Calculated properties

ZrGaAl (space group No. 187) | r²SCAN | calculated band gap 0.00 eV
Y₂CoZn (space group No. 11) | r²SCAN | calculated band gap 0.00 eV
InHF (space group No. 12) | HSE06 | calculated band gap 0.00 eV
La4AlSi (space group R3m) | r²SCAN | mean Bader charge (La) 0.77 e | mean Bader charge (Al) -1.18 e | mean Bader charge (Si) -1.92 e
Hf₈FeZn₂ (space group No. 12) | r²SCAN | field gradient Vzz (Fe) 1.92 ×10²¹ V/m² | field gradient's asymmetry (Fe) 0.94 | field gradient Vzz (Zn) 2.13 ×10²¹ V/m² | field gradient's asymmetry (Zn) 0.87 | quadrupole coupling size (Zn) 6.27 MHz | highest NQR line (Zn) 1.70 MHz
TiTaCo (space group No. 70) | r²SCAN | electrons per atom (filled shells, Ti 3d) 2.9 | band centre from the Fermi level (filled shells, Ti 3d) -1.65 eV | electrons per atom (filled shells, Ta 5d) 4.1 | band centre from the Fermi level (filled shells, Ta 5d) -2.13 eV | electrons per atom (filled shells, Co 3d) 7.9 | band centre from the Fermi level (filled shells, Co 3d) -2.14 eV
Mg₂Ir₃Zn₆ (space group No. 12) | r²SCAN | wavelength (dip in reflectance) 510 nm | reflectance (dip in reflectance) 43 %
Y₄AuTeS₂ (space group No. 10) | r²SCAN (remark: metallic, and in good metals electrons carry most of the heat) | bulk over shear modulus 2.06 | longitudinal sound speed 4.49 km/s | transverse sound speed 2.44 km/s | mean sound speed 2.72 km/s | Debye temperature 280 K | minimum lattice thermal conductivity 0.62 W/(m K)